Computed values

compound & system & method & remark & result \\
\hline
gaseous NiH(iPr-amd) & name: (N,N'-diisopropylacetamidinato)hydridonickel & ωB97M-V//ωB97X-D3(BJ) & a ground state's spin is unsure; spin-contaminated & ΔE$_{relax}$ (cation, neutral geometry → cation geometry) -0.31 eV \\
gaseous V(OH)(OEt)3 & name: triethoxo(hydroxo)vanadium & ωB97M-V//ωB97X-D3(BJ) & - & ΔE$_{relax}$ (cation, neutral geometry → cation geometry) -0.79 eV; energy of the optimised anion relative to the vertically formed anion -0.88 eV \\
gaseous Cu(acac)(NMe3) & name: (acetylacetonato)(trimethylamine)copper & ωB97M-V//ωB97X-D3(BJ) & - & ΔE$_{relax}$ (cation, neutral geometry → cation geometry) -0.49 eV \\
gaseous Y(NMe2)3 & name: tris(dimethylamido)yttrium & ωB97M-V//ωB97X-D3(BJ) & - & ΔE$_{relax}$ (cation, neutral geometry → cation geometry) -0.55 eV; energy of the optimised anion relative to the vertically formed anion -0.22 eV \\